Calculated properties

Formula	Space group	Case	Method	Remark	Result	lab value
TiMoIr3Co3	Pm, #6	Ru-for-Ir substitution (site 1 of 3), 16.7% Ru substitution	GGA-PBE	-	DOS near EF (about ±0.4 eV) 0.921 states/eV per atom	-
ScAlInGaO6	R3, #146	-	SevenNet-l3i5 (machine-learned potential)	-	θD^el 583.9 K	-
Sc2In3GaN6	P4mm, #99	Cd-for-Sc substitution (site 1 of 2), on 1 of 8 sublattice sites	GGA-PBE	-	lattice parameter a 3.244 angstrom; c-axis lattice parameter 13.83 angstrom; avg. dopant–NN distance (6 neighbors) 2.428 angstrom; change in average atomic volume 0.752 %	-
Sn2Pb6Se5Te3	Pm, #6	-	r²SCAN	doubtful: it includes the strain energy of another functional's geometry	formation energy from the elements -0.53 eV per atom	-
Hg4ZnTe5	I-4m2	-	MACE-MPA-0+D3(BJ) (machine-learned potential)	-	K0 41 GPa	-
ScBiSb2Te6	-	sheet	GGA-PBEsol	-	lattice parameter a 4.217 angstrom; lattice constant b 7.366 angstrom; thickness excluding van der Waals radii 7.322 angstrom	-
TlSe-type InTlTe2 (101)	-	10.8 Å thick layer	optB88-vdW	doubtful: the cells may differ in a second way, such as a distortion that only some of them made, so their differences needn't come from the stated change	E_vac − E_CBM 4.11 eV	-
MgV2O6	C2/m	-	GGA-PBEsol	-	theoretical E_gap 2.38 eV	-
La3Ac	Pm-3m, #221	-	PET-OMat-S (machine-learned potential)	-	formation energy from the elements 0.01 eV per atom	-
In2AlP3	P-3m1, #164	neutral vacant In site, supercell size: 24 atoms, reference: pure elements	RPBE	doubtful: it includes the strain energy of another functional's geometry	ΔEf 1.71 eV	-
rock-salt ScN (001)	-	8.9 Å thick layer	PBE+rVV10L	-	DOS near EF (about ±0.2 eV) 0.016 states/eV per atom	-
ordered In0.5Al1.5O3	R3, #146	Si-for-Al substitution (site 1 of 3), on 1 of 12 sublattice sites	r²SCAN	-	theoretical maximum gap around the Fermi energy 3.798 eV; theoretical HOMO-LUMO gap 0.000 eV	-
ordered Sc0.75Al0.25N	P-43m, #215	-	GGA-PBEsol	-	ω_max(Γ) of the simulation cell 627.8 cm^-1; AlN–ScN mixing energy (F-43m endmembers as reference) 70.86 meV atom⁻¹	-
In3AlGaP5 (010)	Cm, #8	8.1 Å thick layer	AM05	-	E_vac − E_CBM 3.94 eV	-
4H-Ge	P63/mmc, #194	substitutional In dopant (site 1 of 2), 3.12% In substitution	r²SCAN	-	lattice parameter a 4.018 angstrom; c-axis lattice parameter 13.24 angstrom; avg. dopant–NN distance (4 neighbors) 2.559 angstrom; change in average atomic volume 1.456 %	-
B2 TiRu	Pm-3m, #221	-	revTPSS	-	DOS near EF (about ±0.4 eV) 0.283 states/eV per atom	-
sphalerite-type CdTe	-	-	GGA-PBE	-	K0 35 GPa	bulk modulus 42 GPa (cubic ZnS type, mean cation polyhedral modulus, equals crystal's by symmetry)
Mn2V2O7	C2/m	(110) surface, 5.0 Å film	GGA-PBEsol	-	specific surface energy 0.60 J m⁻²	-
Ga2Al2SnO8	C2/m, #12	-	GGA-PBEsol	-	theoretical maximum gap around the Fermi energy 2.886 eV; theoretical HOMO-LUMO gap 2.886 eV	-
Cs3HBr2	P-6m2, #187	-	HSE06@PBE	-	theoretical Eg (direct) 3.952 eV	-
AgP2SbSe6	C2, #5	sheet, 2 ML	r²SCAN+D3(BJ)	-	cleaving energy 0.29 J m⁻²	-
BP	R-3m, #166	-	GGA-PBE	-	lattice parameter a 3.221 angstrom; c-axis lattice parameter 15.78 angstrom	-
SnO2 (0001)	P3221, #154	10.4 Å thick layer	MS2	-	E_vac − E_CBM 5.47 eV	SnO2 (P42/mnm): electron affinity 4.8 eV
InGaN2	I-42d	(110) surface, 6.8 Å film	PBE0@PBE	-	E_vac − E_CBM 4.33 eV	-